Simulation summary

Within r2SCAN, the (11-24) face of hexagonal B1 O3 P1 Sr3 in P63/mmc, no. 194 (outermost layer O, subsurface Sr) is found to have an onset of empty surface states below the bulk CB edge of 1.18 eV and an average surface stress (fxx + fyy)/2 (positive in tension) of -0.2 N/m. The (101) face of monoclinic Co1 F1 S1 in P2/m, no. 10 (outermost layer F, subsurface S) was studied in r2SCAN, where its onset of empty surface states below the bulk CB edge equals 0.55 eV and its average surface stress (fxx + fyy)/2 (positive in tension) equals 1.0 N/m. Within r2SCAN+U, the (010) surface of NiMnIn2O6 in P21/c (ending in O over O and InO) is found to have an onset of empty surface states below the bulk CB edge of 0.41 eV and an average surface stress (fxx + fyy)/2 (positive in tension) of 1.2 N/m. Within r2SCAN+U, the (100) face of monoclinic Cr2 Cu1 Ni1 O8 in C2/m, no. 12 (outermost layer O, subsurface O and Cr) is found to have an onset of empty surface states below the bulk CB edge of 0.35 eV and an average surface stress (fxx + fyy)/2 (positive in tension) of 4.7 N/m.